band alignment in G0W0 (on r2SCAN's bands) gives the (100) surface of Zn2PN3 [Cmc21] an E$_{vac}$ − E$_{CBM}$ (G_0W_0) of 2.08 eV.